Relaxed structures from a DFT study of SiHI2 adsorbed on Si-terminated NiSi2(111) precovered with 7.8 CO per nm²

They can include metastable forms and reference structures, such as a clean host or a free molecule. Learned potentials proposed many of the starting structures, and made any amorphous part.

A slab (C9HI2Ni36O9Si73), relaxed in rev-vdW-DF2 with the first 54 atoms held:
130
Lattice="11.5344 0 0 -5.7672 9.9891 0 0 0 27.5" pbc="T T F"
Si 0 2.22 6
Si 3.845 2.22 6
Si 7.69 2.22 6
Si -1.922 5.55 6
Si 1.922 5.55 6
Si 5.767 5.55 6
Si -3.845 8.879 6
Si 0 8.879 6
Si 3.845 8.879 6
Ni 1.922 1.11 6.785
Ni 5.767 1.11 6.785
Ni 9.612 1.11 6.785
Ni 0 4.44 6.785
Ni 3.845 4.44 6.785
Ni 7.69 4.44 6.785
Ni -1.922 7.769 6.785
Ni 1.922 7.769 6.785
Ni 5.767 7.769 6.785
Si 0 0 7.57
Si 3.845 0 7.57
Si 7.69 0 7.57
Si -1.922 3.33 7.57
Si 1.922 3.33 7.57
Si 5.767 3.33 7.57
Si -3.845 6.659 7.57
Si 0 6.659 7.57
Si 3.845 6.659 7.57
Si 1.922 1.11 9.139
Si 5.767 1.11 9.139
Si 9.612 1.11 9.139
Si 0 4.44 9.139
Si 3.845 4.44 9.139
Si 7.69 4.44 9.139
Si -1.922 7.769 9.139
Si 1.922 7.769 9.139
Si 5.767 7.769 9.139
Ni 0 0 9.924
Ni 3.845 0 9.924
Ni 7.69 0 9.924
Ni -1.922 3.33 9.924
Ni 1.922 3.33 9.924
Ni 5.767 3.33 9.924
Ni -3.845 6.659 9.924
Ni 0 6.659 9.924
Ni 3.845 6.659 9.924
Si 0 2.22 10.709
Si 3.845 2.22 10.709
Si 7.69 2.22 10.709
Si -1.922 5.55 10.709
Si 1.922 5.55 10.709
Si 5.767 5.55 10.709
Si -3.845 8.879 10.709
Si 0 8.879 10.709
Si 3.845 8.879 10.709
Si 3.848 0.009 12.297
Si -1.861 3.304 12.283
Si 1.959 3.317 12.286
Si 5.808 3.341 12.28
Si 3.864 6.644 12.265
Si -3.813 6.657 12.29
Si 0.014 6.651 12.275
Si -5.732 9.95 12.284
Si 1.935 9.968 12.274
Ni 7.739 2.204 13.019
Ni 1.943 5.548 13.046
Ni 3.853 8.845 13.023
Ni -0.006 8.87 13.041
Ni 0.063 2.172 13.093
Ni 3.895 2.256 13.08
Ni -1.888 5.525 13.05
Ni 5.779 5.57 13.086
Ni -3.817 8.863 13.154
Si 5.811 1.098 13.81
Si 9.649 1.071 13.807
Si 0.04 4.408 13.821
Si 7.71 4.426 13.79
Si 1.908 7.766 13.816
Si 2.003 1.103 13.932
Si 3.862 4.478 13.9
Si -1.894 7.738 13.936
Si 5.778 7.776 13.925
Si 7.815 2.203 15.363
Si 3.95 2.306 15.422
Si -1.841 5.466 15.417
Si 1.941 5.532 15.416
Si 5.853 5.549 15.435
Si 3.823 8.813 15.372
Si -0.043 8.901 15.421
Si 0.065 2.118 15.462
Si -3.793 8.845 15.527
Ni 9.647 1.029 16.123
Ni 5.866 1.131 16.112
Ni 0.066 4.341 16.121
Ni 7.741 4.401 16.093
Ni 1.866 7.763 16.11
Ni 2.081 1.119 16.346
Ni 3.893 4.518 16.332
Ni 5.748 7.773 16.35
Ni -1.877 7.67 16.356
Si 5.971 3.241 16.937
Si -1.863 3.268 16.913
Si 1.969 3.353 16.946
Si 0.063 6.543 16.893
Si 3.765 6.725 16.909
Si 1.964 9.969 16.897
Si -3.699 6.464 17.013
Si 5.687 9.974 16.96
Si 4.055 0.431 17.242
C 1.304 0.573 18.12
C 4.805 4.172 18.098
C 6.526 7.348 18.113
C -1.804 8.631 18.072
C 0.349 6.4 18.709
C 3.465 6.979 18.73
C 1.592 9.749 18.689
C 1.922 3.559 18.778
C 4.293 1.475 18.892
H 7.542 2.442 19.009
Si 8.921 3.036 19.123
O 4.732 4.596 19.209
O -1.83 8.359 19.231
O 1.662 0.552 19.252
O 6.339 7.591 19.259
O 0.532 6.384 19.849
O 3.316 7.288 19.828
O 1.348 9.531 19.798
O 1.925 3.762 19.914
O 4.63 1.466 19.997
I -2.898 5.23 20.218
I 10.215 1.538 20.592

A slab (C9HI2Ni36O9Si73), relaxed in rev-vdW-DF2 with the first 54 atoms held:
130
Lattice="11.5344 0 0 -5.7672 9.9891 0 0 0 27.5" pbc="T T F"
Si 0 2.22 6
Si 3.845 2.22 6
Si 7.69 2.22 6
Si -1.922 5.55 6
Si 1.922 5.55 6
Si 5.767 5.55 6
Si -3.845 8.879 6
Si 0 8.879 6
Si 3.845 8.879 6
Ni 1.922 1.11 6.785
Ni 5.767 1.11 6.785
Ni 9.612 1.11 6.785
Ni 0 4.44 6.785
Ni 3.845 4.44 6.785
Ni 7.69 4.44 6.785
Ni -1.922 7.769 6.785
Ni 1.922 7.769 6.785
Ni 5.767 7.769 6.785
Si 0 0 7.57
Si 3.845 0 7.57
Si 7.69 0 7.57
Si -1.922 3.33 7.57
Si 1.922 3.33 7.57
Si 5.767 3.33 7.57
Si -3.845 6.659 7.57
Si 0 6.659 7.57
Si 3.845 6.659 7.57
Si 1.922 1.11 9.139
Si 5.767 1.11 9.139
Si 9.612 1.11 9.139
Si 0 4.44 9.139
Si 3.845 4.44 9.139
Si 7.69 4.44 9.139
Si -1.922 7.769 9.139
Si 1.922 7.769 9.139
Si 5.767 7.769 9.139
Ni 0 0 9.924
Ni 3.845 0 9.924
Ni 7.69 0 9.924
Ni -1.922 3.33 9.924
Ni 1.922 3.33 9.924
Ni 5.767 3.33 9.924
Ni -3.845 6.659 9.924
Ni 0 6.659 9.924
Ni 3.845 6.659 9.924
Si 0 2.22 10.709
Si 3.845 2.22 10.709
Si 7.69 2.22 10.709
Si -1.922 5.55 10.709
Si 1.922 5.55 10.709
Si 5.767 5.55 10.709
Si -3.845 8.879 10.709
Si 0 8.879 10.709
Si 3.845 8.879 10.709
Si -1.881 3.302 12.287
Si 1.957 3.316 12.281
Si 5.809 3.328 12.284
Si -3.813 6.641 12.284
Si -0.002 6.635 12.285
Si 3.867 6.647 12.284
Si -5.723 9.967 12.278
Si -1.89 9.976 12.274
Si 1.947 9.979 12.275
Ni 3.891 2.206 13.045
Ni 0.017 8.861 13.04
Ni 3.871 8.877 13.036
Ni 0.052 2.189 13.065
Ni 7.734 2.207 13.058
Ni -1.916 5.506 13.077
Ni 1.922 5.543 13.06
Ni 5.797 5.552 13.073
Ni -3.79 8.865 13.078
Si 5.815 1.092 13.825
Si 3.863 4.439 13.813
Si 1.946 7.765 13.811
Si 5.802 7.775 13.836
Si 1.987 1.084 13.912
Si 9.656 1.094 13.873
Si 0.02 4.41 13.875
Si 7.691 4.415 13.909
Si -1.891 7.724 13.863
Si 0.099 2.116 15.417
Si 3.912 2.219 15.41
Si 7.79 2.196 15.436
Si 1.944 5.579 15.435
Si 0.033 8.835 15.406
Si 3.878 8.823 15.381
Si -1.955 5.43 15.477
Si 5.778 5.588 15.479
Si -3.817 8.857 15.477
Ni 5.841 1.076 16.11
Ni 3.839 4.453 16.102
Ni 1.953 7.789 16.122
Ni 9.707 1.067 16.198
Ni 0.032 4.392 16.178
Ni -1.874 7.69 16.151
Ni 5.802 7.792 16.151
Ni 2.071 1.114 16.323
Ni 7.628 4.367 16.288
Si 5.695 3.308 16.82
Si -1.797 9.916 16.846
Si 1.968 3.358 16.886
Si 0.026 6.608 16.879
Si 1.994 9.977 16.89
Si 7.704 6.631 16.96
Si 3.886 6.668 16.984
Si -1.455 3.097 17.277
Si 5.431 9.719 17.3
C 8.31 3.593 17.946
C 1.265 0.609 18.048
C 0.785 6.827 18.54
C 5.389 2.89 18.631
C 7.581 0.023 18.718
C 2.053 3.64 18.707
C -1.512 9.652 18.653
C -0.773 2.55 18.975
O 7.798 3.205 18.967
C 4.548 9.318 18.971
O 1.631 0.686 19.185
Si 7.53 6.865 19.289
O 4.939 2.424 19.587
O 1.214 6.947 19.611
H -4.077 8.294 19.704
O 2.155 3.861 19.837
O -1.248 9.468 19.76
O 7.371 0.021 19.856
O -0.824 2.431 20.121
O 4.555 9.384 20.125
I 5.446 5.858 20.206
I -2.06 5.945 20.513

A slab (C9HI2Ni36O9Si73), relaxed in rev-vdW-DF2 with the first 54 atoms held:
130
Lattice="11.5344 0 0 -5.7672 9.9891 0 0 0 27.5" pbc="T T F"
Si 0 2.22 6
Si 3.845 2.22 6
Si 7.69 2.22 6
Si -1.922 5.55 6
Si 1.922 5.55 6
Si 5.767 5.55 6
Si -3.845 8.879 6
Si 0 8.879 6
Si 3.845 8.879 6
Ni 1.922 1.11 6.785
Ni 5.767 1.11 6.785
Ni 9.612 1.11 6.785
Ni 0 4.44 6.785
Ni 3.845 4.44 6.785
Ni 7.69 4.44 6.785
Ni -1.922 7.769 6.785
Ni 1.922 7.769 6.785
Ni 5.767 7.769 6.785
Si 0 0 7.57
Si 3.845 0 7.57
Si 7.69 0 7.57
Si -1.922 3.33 7.57
Si 1.922 3.33 7.57
Si 5.767 3.33 7.57
Si -3.845 6.659 7.57
Si 0 6.659 7.57
Si 3.845 6.659 7.57
Si 1.922 1.11 9.139
Si 5.767 1.11 9.139
Si 9.612 1.11 9.139
Si 0 4.44 9.139
Si 3.845 4.44 9.139
Si 7.69 4.44 9.139
Si -1.922 7.769 9.139
Si 1.922 7.769 9.139
Si 5.767 7.769 9.139
Ni 0 0 9.924
Ni 3.845 0 9.924
Ni 7.69 0 9.924
Ni -1.922 3.33 9.924
Ni 1.922 3.33 9.924
Ni 5.767 3.33 9.924
Ni -3.845 6.659 9.924
Ni 0 6.659 9.924
Ni 3.845 6.659 9.924
Si 0 2.22 10.709
Si 3.845 2.22 10.709
Si 7.69 2.22 10.709
Si -1.922 5.55 10.709
Si 1.922 5.55 10.709
Si 5.767 5.55 10.709
Si -3.845 8.879 10.709
Si 0 8.879 10.709
Si 3.845 8.879 10.709
Si -1.879 3.288 12.276
Si 1.954 3.292 12.28
Si 5.807 3.352 12.279
Si 0.008 6.631 12.278
Si -3.799 6.678 12.276
Si 3.865 6.654 12.266
Si -5.724 9.948 12.28
Si -1.895 9.987 12.29
Si 1.934 9.976 12.284
Ni 7.717 2.215 13.04
Ni -1.919 5.505 13.047
Ni 5.805 5.601 13.035
Ni 3.863 8.862 13.019
Ni 0.051 2.15 13.085
Ni 3.898 2.236 13.056
Ni 1.954 5.521 13.059
Ni 0.008 8.839 13.051
Ni -3.794 8.885 13.157
Si 0.021 4.399 13.747
Si 5.804 1.075 13.832
Si 9.617 1.09 13.831
Si 3.91 4.464 13.845
Si 1.934 7.753 13.802
Si 2.006 1.114 13.939
Si 7.688 4.424 13.857
Si -1.894 7.714 13.939
Si 5.799 7.809 13.912
Si 3.925 2.309 15.4
Si 7.688 2.258 15.435
Si -1.88 5.452 15.423
Si 1.896 5.48 15.401
Si 5.841 5.644 15.367
Si -0.028 8.848 15.447
Si 3.838 8.82 15.376
Si 0.053 2.085 15.455
Si -3.74 8.877 15.538
Ni -0.02 4.283 16.005
Ni 9.581 1.041 16.124
Ni 5.814 1.068 16.133
Ni 1.913 7.713 16.076
Ni 7.652 4.447 16.192
Ni 3.932 4.538 16.16
Ni -1.836 7.612 16.336
Ni 5.786 7.842 16.33
Ni 2.067 1.168 16.366
Si 9.616 3.264 16.899
Si 1.955 3.474 16.939
Si 0.115 6.445 16.917
Si 3.84 6.691 16.867
Si 1.936 9.921 16.862
Si 11.441 0.044 16.977
Si -3.693 6.523 17.02
Si 3.981 0.382 17.257
Si 5.836 3.913 17.416
C 5.363 2.124 17.672
C -1.735 8.604 18.043
C 1.333 0.659 18.139
C 6.567 7.415 18.12
O 4.47 1.644 18.496
C 1.567 4.31 18.686
C 0.782 5.812 18.666
C 3.599 7.003 18.666
C 1.602 9.685 18.666
H 7.602 2.52 19.152
Si 8.997 3.075 19.158
C 5.438 4.475 19.174
O -1.649 8.318 19.198
O 1.688 0.645 19.265
O 6.397 7.703 19.261
O 0.644 6.352 19.726
O 1.777 3.834 19.765
O 3.524 7.258 19.787
O 1.451 9.467 19.787
O 5.093 4.715 20.242
I -2.665 5.322 20.18
I 10.296 1.573 20.598

A slab (C9HI2Ni36O9Si73), relaxed in rev-vdW-DF2 with the first 54 atoms held:
130
Lattice="11.5344 0 0 -5.7672 9.9891 0 0 0 27.5" pbc="T T F"
Si 0 2.22 6
Si 3.845 2.22 6
Si 7.69 2.22 6
Si -1.922 5.55 6
Si 1.922 5.55 6
Si 5.767 5.55 6
Si -3.845 8.879 6
Si 0 8.879 6
Si 3.845 8.879 6
Ni 1.922 1.11 6.785
Ni 5.767 1.11 6.785
Ni 9.612 1.11 6.785
Ni 0 4.44 6.785
Ni 3.845 4.44 6.785
Ni 7.69 4.44 6.785
Ni -1.922 7.769 6.785
Ni 1.922 7.769 6.785
Ni 5.767 7.769 6.785
Si 0 0 7.57
Si 3.845 0 7.57
Si 7.69 0 7.57
Si -1.922 3.33 7.57
Si 1.922 3.33 7.57
Si 5.767 3.33 7.57
Si -3.845 6.659 7.57
Si 0 6.659 7.57
Si 3.845 6.659 7.57
Si 1.922 1.11 9.139
Si 5.767 1.11 9.139
Si 9.612 1.11 9.139
Si 0 4.44 9.139
Si 3.845 4.44 9.139
Si 7.69 4.44 9.139
Si -1.922 7.769 9.139
Si 1.922 7.769 9.139
Si 5.767 7.769 9.139
Ni 0 0 9.924
Ni 3.845 0 9.924
Ni 7.69 0 9.924
Ni -1.922 3.33 9.924
Ni 1.922 3.33 9.924
Ni 5.767 3.33 9.924
Ni -3.845 6.659 9.924
Ni 0 6.659 9.924
Ni 3.845 6.659 9.924
Si 0 2.22 10.709
Si 3.845 2.22 10.709
Si 7.69 2.22 10.709
Si -1.922 5.55 10.709
Si 1.922 5.55 10.709
Si 5.767 5.55 10.709
Si -3.845 8.879 10.709
Si 0 8.879 10.709
Si 3.845 8.879 10.709
Si -1.874 3.317 12.268
Si 1.963 3.29 12.282
Si 5.795 3.309 12.284
Si 0.054 6.643 12.28
Si -3.828 6.652 12.272
Si 3.861 6.657 12.276
Si -1.894 9.946 12.298
Si -5.754 9.97 12.287
Si 1.939 9.988 12.292
Ni 0.03 2.193 13.048
Ni 3.884 2.166 13.036
Ni 5.776 5.539 13.037
Ni -1.888 5.553 13.001
Ni 7.749 2.23 13.055
Ni 1.971 5.509 13.054
Ni 0.038 8.841 13.135
Ni -3.834 8.858 13.09
Ni 3.836 8.877 13.059
Si 5.839 1.107 13.846
Si 0.028 4.407 13.815
Si 3.889 4.378 13.847
Si 7.721 4.457 13.811
Si 5.76 7.76 13.84
Si 1.933 1.103 13.88
Si 9.667 1.124 13.918
Si 1.963 7.709 13.899
Si -1.915 7.757 13.88
Si -1.845 5.553 15.294
Si 3.903 2.114 15.395
Si 7.802 2.323 15.446
Si 2.032 5.418 15.43
Si 5.779 5.541 15.407
Si 3.813 8.964 15.426
Si 0.072 2.268 15.484
Si -3.804 8.864 15.486
Si 0.038 8.869 15.506
Ni 5.855 1.107 16.134
Ni 0.038 4.479 16.13
Ni 7.726 4.545 16.116
Ni 5.702 7.794 16.127
Ni 1.989 1.067 16.185
Ni 3.943 4.301 16.167
Ni -1.937 7.722 16.234
Ni 9.66 1.159 16.286
Ni 2.006 7.691 16.276
Si 0.076 6.639 16.775
Si 0.049 0.013 16.878
Si 7.719 0.105 16.933
Si 5.869 3.289 16.903
Si 3.904 6.538 16.862
Si 7.639 6.696 16.857
Si 3.935 0.011 17.035
Si 2.444 2.948 17.423
Si -1.904 4.223 17.398
C 0.974 4.149 17.835
C 9.535 2.332 17.934
C 2.169 8.576 18.065
C -1.032 6.901 18.227
C 7.128 6.949 18.622
C 6.294 3.628 18.677
C -1.735 5.683 18.728
C 3.936 6.106 18.673
C 5.772 9.902 18.718
O 0.84 4.667 18.911
O 9.336 1.966 19.057
O -0.75 7.86 19.145
O 2.439 8.254 19.172
Si -1.453 9.376 19.342
O 6.782 7.034 19.72
I 3.147 2.441 19.802
O 6.587 3.885 19.761
O 4.121 5.821 19.772
O -2.174 5.581 19.866
O 5.699 9.82 19.863
H -2.716 9.207 20.117
I 6.082 0.376 20.75

A slab (C9Ni36O9Si72), relaxed in rev-vdW-DF2 with the first 54 atoms held:
126
Lattice="11.5344 0 0 -5.7672 9.9891 0 0 0 27.5" pbc="T T F"
Si 0 2.22 6
Si 3.845 2.22 6
Si 7.69 2.22 6
Si -1.922 5.55 6
Si 1.922 5.55 6
Si 5.767 5.55 6
Si -3.845 8.879 6
Si 0 8.879 6
Si 3.845 8.879 6
Ni 1.922 1.11 6.785
Ni 5.767 1.11 6.785
Ni 9.612 1.11 6.785
Ni 0 4.44 6.785
Ni 3.845 4.44 6.785
Ni 7.69 4.44 6.785
Ni -1.922 7.769 6.785
Ni 1.922 7.769 6.785
Ni 5.767 7.769 6.785
Si 0 0 7.57
Si 3.845 0 7.57
Si 7.69 0 7.57
Si -1.922 3.33 7.57
Si 1.922 3.33 7.57
Si 5.767 3.33 7.57
Si -3.845 6.659 7.57
Si 0 6.659 7.57
Si 3.845 6.659 7.57
Si 1.922 1.11 9.139
Si 5.767 1.11 9.139
Si 9.612 1.11 9.139
Si 0 4.44 9.139
Si 3.845 4.44 9.139
Si 7.69 4.44 9.139
Si -1.922 7.769 9.139
Si 1.922 7.769 9.139
Si 5.767 7.769 9.139
Ni 0 0 9.924
Ni 3.845 0 9.924
Ni 7.69 0 9.924
Ni -1.922 3.33 9.924
Ni 1.922 3.33 9.924
Ni 5.767 3.33 9.924
Ni -3.845 6.659 9.924
Ni 0 6.659 9.924
Ni 3.845 6.659 9.924
Si 0 2.22 10.709
Si 3.845 2.22 10.709
Si 7.69 2.22 10.709
Si -1.922 5.55 10.709
Si 1.922 5.55 10.709
Si 5.767 5.55 10.709
Si -3.845 8.879 10.709
Si 0 8.879 10.709
Si 3.845 8.879 10.709
Si -1.871 3.312 12.287
Si 1.97 3.305 12.271
Si 5.815 3.331 12.273
Si -3.813 6.64 12.282
Si 0.018 6.629 12.29
Si 3.877 6.642 12.282
Si -5.737 9.967 12.28
Si -1.897 9.967 12.273
Si 1.94 9.983 12.284
Ni 3.897 2.203 13.02
Ni 1.952 5.512 13.048
Ni 3.853 8.872 13.048
Ni 0.067 2.194 13.054
Ni 7.738 2.223 13.051
Ni -1.902 5.519 13.087
Ni 5.803 5.544 13.077
Ni -3.812 8.864 13.064
Ni 0.01 8.857 13.052
Si 5.821 1.103 13.806
Si 9.659 1.103 13.823
Si 3.888 4.414 13.832
Si 1.94 7.733 13.809
Si 1.999 1.078 13.899
Si 0.035 4.399 13.868
Si 7.706 4.426 13.928
Si -1.911 7.742 13.863
Si 5.787 7.769 13.862
Si 0.131 2.085 15.418
Si 3.93 2.177 15.397
Si 7.825 2.219 15.448
Si 2.016 5.519 15.426
Si 0.053 8.848 15.421
Si 3.84 8.834 15.402
Si -1.898 5.469 15.477
Si 5.808 5.574 15.485
Si -3.852 8.842 15.46
Ni 5.886 1.084 16.079
Ni 9.709 1.091 16.114
Ni 3.905 4.38 16.126
Ni 1.943 7.723 16.11
Ni 0.085 4.371 16.152
Ni -1.87 7.718 16.151
Ni 5.742 7.769 16.177
Ni 2.082 1.062 16.267
Ni 7.705 4.439 16.316
Si 0.053 6.6 16.827
Si -1.768 9.943 16.835
Si 1.996 3.298 16.886
Si 5.801 3.266 16.857
Si 1.994 9.944 16.884
Si 3.848 6.603 17.001
Si -3.844 6.741 16.979
Si -1.478 3.059 17.195
Si 5.194 9.651 17.419
C 1.189 0.327 17.913
C 8.555 4.053 18.042
C 8.379 0.258 18.724
C 5.587 3.167 18.697
C 2.204 3.289 18.714
C 0.001 6.619 18.663
C -1.433 9.884 18.67
C -0.618 2.623 18.904
O 1.701 0.142 18.987
C 4.028 9.561 19
O 8.367 4.309 19.187
O 7.806 0.94 19.541
O 5.402 3.099 19.829
O 2.411 3.239 19.849
O -0.01 6.606 19.817
O -1.081 9.83 19.763
O -0.706 2.74 20.049
O 4.329 9.207 20.111
